Calculated properties

| compound | symmetry | functional | magnetic moment per atom [Bohr magnetons per atom] |
|---|---|---|---|
| SrSc2O2 | R-3m | r2SCAN | 0.00 |